Calculated properties

tetragonal Sc4Mg3Au (space group No. 123) was studied in r2SCAN, where its mean Bader basin volume (Sc) equals 16.1 Å³, its mean Bader basin volume (Mg) equals 25.9 Å³ and its mean Bader basin volume (Au) equals 34.3 Å³.